Computed values

ωB97M-V//ωB97X-D3(BJ) gives gaseous BMe2(SiMe3) (name: dimethyl(trimethylsilyl)borane) a B 2p character of the orbital vacated on vertical ionization of 28 %, a Si 3p character of the orbital vacated on vertical ionization of 26 %, a C 2p character of the orbital vacated on vertical ionization of 24 %, a H 1s character of the orbital vacated on vertical ionization of 13 % and a root-mean-square radius of the orbital emptied on vertical ionisation of 2.0 angstrom.